Calculated properties

Q: What does HSE06-D3//r2SCAN+rVV10 give for adsorption of HBr on InP(100)-(2×2) with P–P dimers, each bonded to one H (coverage 0.72 × 10¹⁴ cm⁻², molecular state) (remark: not checked against measurements; at best metastable, as a reacted form is lower in r2SCAN+rVV10)?
A: The adsorption energy, negative when adsorption is favourable is -0.53 eV.

Q: What does rev-vdW-DF2 give for the Ti5Si3(0001) slab with one Ge atom substituted at the Ti site 1.1 Å below its Si/Ti-terminated surface?
A: The z(Ge) − z(top atoms of clean surface) is -0.79 Å, the distance of Ge from the ideal lattice position is 0.34 Å, the nearest-neighbor Ge–Si distance is 2.50 Å, the nearest-neighbor Ge–Ti distance is 2.91 Å, the Bader charge of the germanium atom is -0.33 e and the greatest distance moved by a host atom is 0.14 Å.

Task: estimate the HSE06 hybrid DFT result for sulfur substituting for nitrogen adjacent to a vacant gallium site in alpha-GaN (N↑ − N↓ equivalent to 2 μB at q = 0 and 1 μB at q = -1) (remark: from an extrapolated curve; such barriers missed their lab check, and real ones can be far lower).
Answer: height of the crossing point above the initial-state minimum in the configuration coordinate diagram, electron capture at q = 0 0.47 eV and E_b,p (classical, CC diagram, q = -1 before capture) 0.51 eV

Q: What does r2SCAN meta-GGA give for near-interface Zn_Hf in an a-HfO2/a-InGaZnO4 stack (z = 0.5 Å into a-HfO2 (z = 0 at interface 2), bonding neighbors: 8 O) (remark: one site in one model; involves a charge at which the stack's own anions bond to each other; not converged with the cell's size; the same calculation in HSE06 missed its lab check)?
A: The defect effective U parameter centered on charge state -1 is 0.20 eV.

Task: estimate the r2SCAN+rVV10 result for the etch step *TiF + HF(g) → *TiF-F + H (on 1 O) (HF splitting its H-F bond) on fluorinated TiO2 anatase (001) with on-top F at 4.7 per nm² (simulation cell with a 1.28 nm² cross-section parallel to the surface).
Answer: zero-point energy change upon adsorption prior to reaction 0.06 eV and ΔE_ZPE for the reaction, from isolated reactants to product 0.07 eV

Task: estimate the transition-state theory on HSE06-D3(BJ)//r2SCAN+rVV10 result for the etch step F2(g) → F (on a further Si and a further Ge) + F (on a further Si), with the surface's Si-Ge parted (the first reaction of F2 near the Si-Ge dimer bond of (*GeF)(*Si)2SiF) on F-terminated Si0.5Ge0.5(100)-(2×1) with one F per dimer atom (near the site: one Ge that starts bonded to F at 1.75, Si at 2.40, Si at 2.47 and Ge at 2.44 Å, 1.22 nm² cell) (remark: r2SCAN+rVV10 missed its lab check on barriers; another bond may react more easily; one random arrangement of the alloy).
Answer: log10 of the forward rate per vacant site (s⁻¹) from the gas at a reactant partial pressure of 1 Torr and 25 °C -0.6, log10 of the forward rate per vacant site (s⁻¹) from the gas at a reactant partial pressure of 1 Torr and 250 °C 0.8 and log10 of the forward rate per vacant site (s⁻¹) from the gas at a reactant partial pressure of 1 Torr and 600 °C 1.7

Q: What does rev-vdW-DF2 give for Ir(acac)(CO)2 adsorbed on Ir(111) precovered with 7.4 O per nm² (1.61 nm² cell, acac: acetylacetonate) (remark: this method missed its lab check on clean surfaces)?
A: The surface binding energy of the adsorbate, E_b (negative if bound) is -1.84 eV and the ΔE_ads relative to the clean surface (positive = weaker adsorption) is 1.14 eV.

Task: estimate the r2SCAN ΔSCF on r2SCAN+rVV10 geometries result for a Ga atom (bonded to 2 C, and to O of the surface) of intact adsorbed GaMe3 on pristine am-Al2O3 surface (surface concentration Γ = 0.90 nm⁻²) (remark: not checked against measurements; one small patch, and a learned potential made the glass; partly dissociated, with a bond stretched by over 18%; at best metastable, as a reacted form is lower).
Answer: Ga 2p3/2 core-level shift with respect to Ga bound to 3 C in gaseous Ga(CH3)3 0.12 eV, ground-state (initial-state) contribution to the Ga 2p3/2 binding-energy shift relative to Ga bonded to 3 C in gaseous GaMe3 0.87 eV and final-state (screening) contribution to the Ga 2p3/2 core-level shift relative to Ga bonded to 3 C in gaseous GaMe3 -0.75 eV

Q: What does ωB97M-V//ωB97X-D3(BJ) give for the gas-phase ion-pair formation e⁻ + Ge(dmae)2 → Ge(dmae)⁺ + dmae⁻ + e⁻ (dmae: 2-dimethylaminoethoxo) (remark: not checked against measurements)?
A: The E_th (thermochemical, 0 K) is 7.65 eV.

Task: estimate the r2SCAN+rVV10 result for α-cristobalite SiO2(101) with 4.9 Si-H per nm² and adsorbed WF6 (coverage 0.61 × 10¹⁴ cm⁻², molecular state) (remark: not checked against measurements).
Answer: adsorption energy, negative when adsorption is favourable -0.28 eV

Task: estimate the binary-encounter-Bethe (BEB) theory on G0W0 levels//ωB97X-D3(BJ) result for gaseous PbMe4 (name: tetramethyllead) (remark: not checked against measurements; too low, as an outer core shell is left out).
Answer: total electron ionization cross section at 70 eV 17.8 Å², total electron ionization cross section at 100 eV 16.9 Å², total electron ionization cross section at 200 eV 12.9 Å², total electron ionization cross section at 500 eV 7.31 Å² and total electron ionization cross section at 1000 eV 4.37 Å²

Q: What does r2SCAN-D4/SMD//B3LYP-D4 give for the aqueous cleavage of the Si-O bond of Si(CH3)2F-OSiH3 (a cluster model of a low-k organosilicate) by water (3 further explicit waters, in pure water, associative path) (remark: this method missed its lab check; in ωB97M-V/SMD it lies below a neighboring minimum, so is no barrier from that side)?
A: The Gibbs free energy of the second transition state (H transfer) relative to the separated reactants at 25 °C is 83.2 kJ/mol and the G_rel of the 3rd TS (Si–O bond scission with H transfer, T = 25 °C, zero at isolated reactants) is 81.2 kJ/mol.

Q: What does r2SCAN molecular dynamics give for one impact of a neutral 50 eV Ar atom on hydroxylated m-HfO2(-111) (2.3 terminal + 2.3 bridging OH nm⁻²) (incident along the normal, aimed at a point 0.1 Å from the highest Hf atom, on a line that passes 1.78 Å from O 0.7 Å below the top and 0.10 Å from Hf 1.7 Å below the top, slab at 0 K, depths below the host's highest atom, negative above it) (remark: the pseudopotentials make the closest collision's repulsion too high; the total energy wasn't well conserved; one trajectory, not a mean)?
A: The projectile kinetic energy E_k at time 0.8 fs is 50.03 eV, the projectile kinetic energy E_k at time 5 fs is 50.04 eV, the projectile kinetic energy E_k at time 9.2 fs is 49.90 eV, the projectile kinetic energy E_k at time 13.4 fs is 48.77 eV, the projectile kinetic energy E_k at time 17.6 fs is 40.72 eV and the projectile kinetic energy E_k at time 23.1 fs is 0.68 eV.

Task: estimate the PBE0-D3(BJ)//ωB97X-D3(BJ) result for gaseous Cr(acac)3 (name: tris(acetylacetonato)chromium) (remark: not checked against measurements; this method's vertical and adiabatic electronic energies are in an impossible order, so at least one is poor).
Answer: electron affinity at the fixed neutral geometry 0.39 eV

Q: What does r2SCAN + T-matrix give for carbon substituting for nitrogen in 2H-AlN (uncharged, spin magnetic moment 1 μ_B) (remark: not checked against measurements; leaves out scattering by the defect's spin or reorientation)?
A: The frequency of the lowest phonon-scattering resonance, sharp or broad, determined from scattering phase shifts is 3.7 THz.

Task: estimate the r2SCAN+rVV10 result for the reaction CH3* + H* → CH4(g) (recombinative desorption) at two neighbouring top atoms (C-CH3 and C-H) on otherwise hydrogen-covered diamond (111) surface (calculated in a cell of 0.88 square nanometers) (remark: its k-points omit Γ, so the gap may be too wide).
Answer: E_LUMO of the reacted slab vs. vacuum (any gas-phase product removed) -1.90 eV

Q: What does PBEsol ΔSCF on r2SCAN+rVV10 geometries give for a C atom (in C4H12N2Si; bonded to 3 H and N; C-N 1.50 Å) of reacted SiH(NMe2)3 (split into C4H12N2Si (on Ga and O), H (on Ga) and C2H6N (on Ga)) on adsorbate-free β-Ga2O3(010) (surface concentration Γ = 0.73 nm⁻²) (remark: its lab check passed, but had no case like this; the surface is metastable, as it has a lower form; other products may be lower)?
A: The binding energy E_b of the carbon 1s level with respect to the vacuum level of the surface without adsorbates (calibrated to one measured line) is 291.76 eV.

Task: estimate the LAK on r2SCAN geometries result for an O atom (bonded to 1 In and 2 Ga at 1.80 to 2.18 Å) (the highest in coupling of 3 such) in amorphous oxide of In and Ga in the atomic ratio 1:5 (sample 4, generated by quenching, no defect introduced) (remark: such values missed their lab check; a learned potential made the glass).
Answer: NQCC C_Q for ¹⁷O 4.83 MHz

Q: What does r2SCAN+rVV10 give for a gain peak (mostly the symmetric Si-H stretch of SiH2 bonded to Cl and Sn) in the infrared difference spectrum (after less before, reacting groups only, field normal to the surface, 20 cm-1 line width) of the step SiH2Cl2(g) → SiH2Cl* + Cl* (at the two atoms of one dimer (bare Si and bare Sn)) on Si(001)-(2×1) surface terminated with hydrogen except at the reaction site (cell covering 2.4 square nanometres) (remark: not checked against measurements; the product may have lower forms)?
A: The per-cell gain in infrared absorption intensity, given as that of one equally tall line is 12 km/mol.

Task: estimate the harmonic transition-state theory on r2SCAN+rVV10//rev-vdW-DF2 result for the reaction MoO2(acac)2* → MoO(acac)2* + O* on Mo(110) precovered with 1.1 acac per nm² (1.75 nm² cell, acac: acetylacetonate) (remark: the same calculation in rev-vdW-DF2 missed its lab check on clean surfaces' barriers; the program warned about an electronic state; the saddle has no imaginary mode on a rigid slab; the search may have missed a lower arrangement of the layer; may be too fast, as any rise to the separated fragments isn't counted).
Answer: log10 of the forward rate coefficient in s⁻¹ at 200 °C 7.9, log10 of the forward rate coefficient in s⁻¹ at 300 °C 8.7 and log10 of the forward rate coefficient in s⁻¹ at 400 °C 9.3

Task: estimate the r2SCAN meta-GGA result for monoclinic P21/c HfO2 co-doped with Sc (6.25%) and P (6.25%) on the cation sublattice (cell and ions relaxed to zero stress, single Hf28Sc2P2O64 SQS cell) (remark: not checked against measurements).
Answer: ε_∞ (mean) 4.39

Task: estimate the r2SCAN with a full core hole result for an O atom (neighbours Ga at 1.88 Å (which has 5 O), Zn at 1.90 Å (4 O), In at 2.27 Å (5 O), Zn at 2.28 Å (5 O)) in amorphous mixed oxide of indium, gallium and zinc in the atomic proportions 2:3:1 (quenched structure 1, no defects, broadening of 1 eV, energy axis shifted so the ZnO peak matches experiment) (remark: such values missed their lab check; a learned potential made the glass).
Answer: photon energy at which the O K-edge absorption cross section first reaches 0.25 Mb 531.81 eV, intensity-weighted mean energy of the O K-edge absorption (528–548 eV) 538.53 eV, energy position of peak 1 of 3 in the O K-edge X-ray absorption near-edge structure 534.9 eV, position of the 2nd of 3 oxygen K-edge absorption peaks 537.3 eV and O K-edge photoabsorption peak location (no. 3 of 3) 540.3 eV

Q: What does G0W0@ωB97X-D3(BJ)//ωB97X-D3(BJ) give for gaseous POF2 (name: difluorooxophosphorus) (remark: not checked against measurements)?
A: The binding energy of the occupied level numbered 13 from the HOMO, degenerate sets counted once is 22.5 eV, the binding energy of the occupied level numbered 14 from the HOMO, degenerate sets counted once is 31.8 eV, the binding energy of the occupied level numbered 15 from the HOMO, degenerate sets counted once is 39.1 eV and the binding energy of the occupied level numbered 16 from the HOMO, degenerate sets counted once is 40.1 eV.

Task: estimate the ωB97X-D3(BJ) result for the gas-phase oxidative addition Cu(acac) + HCl → CuH(acac)Cl (acac: acetylacetonate) (remark: a species has a lower, rearranged form; a species is a high-lying triplet, not what would really form).
Answer: entropy of reaction at 298 K and 1 bar -116.4 J/(mol K) and ΔZPVE from reactants to products -6.2 kJ/mol

Task: estimate the ωB97M-V//ωB97X-D3(BJ) result for the gas-phase dissociative electron attachment e⁻ + MgCp2(NH3) → MgCp(NH3)⁻ (as loosely held pieces) + Cp (remark: not checked against measurements).
Answer: E_th (thermochemical, 0 K) 2.61 eV

Task: estimate the rev-vdW-DF2 result for the transition state for diffusion of N into the Si-terminated tetragonal WSi2(112) surface (the most weakly bound atom of an adsorbed layer of 4.8 N atoms/nm² (4 per cell), with the others left on the surface, between its most stable site on the surface and that up to 2.15 Å deep) (remark: the saddle leads to a state with a displaced host atom).
Answer: N vib. freq. (fixed host, lower of 2 modes ⊥ to path) 631 cm-1 and N vibrational frequency (higher of two transverse modes, frozen lattice) 770 cm-1

Q: What does LAK on r2SCAN geometries give for an O atom (bonded to 3 Ga; 3.01 Å from the defect) at an O vacancy holding two H (charge +2; as one H on metal and a hydroxyl; the missing O was bonded to 2 Ga and 1 Zn; nearest metals Ga at 1.8 Å, Ga at 2.1 Å, Zn at 2.5 Å, Ga at 2.9 Å and Ga at 3.1 Å) in amorphous oxide of Ga and Zn in the atomic ratio 5:1 (remark: such values missed their lab check; a learned potential made the glass)?
A: The NQCC C_Q for ¹⁷O is 5.51 MHz.

Q: What does rev-vdW-DF2 with HSE06 band edges give for phosphorus substituting for sulfur in ordered ZnSe0.25S0.75 (space group #215) (ordered structure, atoms exchanged with the bulk elements) (remark: not checked against measurements)?
A: The formation energy (E_F = E_g/2) is 1.82 eV and the defect charge state q (E_F at midgap) is -1 e.

Task: estimate the TASK result for C_O with added F near the a-Al2O3/a-InGaZnO4 interface (2.8 Å from interface 1 on the amorphous InGaZnO4 side) (remark: one site in one model; shallow levels aren't counted; includes a wider rearrangement of the stack).
Answer: q(E_F = E_VBM), a-InGaZnO4 5 e

Q: What does TASK on r2SCAN+rVV10 geometries give for a shorted capacitor with Ta-ended TaN(111) electrodes on both sides of monoclinic (P21/c) Hf0.5Zr0.5O2 (001) (8 cation planes thick, ordered alloy, clamped to the polar phase's lattice, twofold axis a along the polar phase's long axis, rock-salt TaN strained to fit the film, abrupt single-domain model) (remark: not checked against measurements)?
A: The electric field across the film thickness (magnitude) is 0.0 MV/cm.

Task: estimate the r2SCAN with semicore states result for an O atom (bonded to 2 In and 2 Zn at 1.96 to 2.37 Å) in amorphous mixed oxide of indium, gallium and zinc in the atomic proportions 2:1:3 (sample 3, generated by quenching, no defect introduced) (remark: such values missed their lab check; a learned potential made the glass).
Answer: NQCC C_Q for ¹⁷O 2.49 MHz

Task: estimate the RPBE//rev-vdW-DF2 result for Co(acac)3 adsorbed on Si-terminated CoSi2(111) precovered with 4.0 I per nm² (1.49 nm² cell, acac: acetylacetonate) (remark: the same calculation in rev-vdW-DF2 missed its lab check on clean surfaces).
Answer: surface binding energy of the adsorbate, E_b (negative if bound) 0.48 eV